Simulation summary

formula  space group  functional  net magnetization [μ_B/atom]
orthorhombic Ca2VSbO6  Cmc21  r²SCAN  0.00
tetragonal SrRh2Ge2  I4/mmm  r²SCAN  0.00